Simulation summary

CdPuSb₂ (P4/nmm)
functional: r²SCAN+rVV10
formation energy: -0.55 eV per atom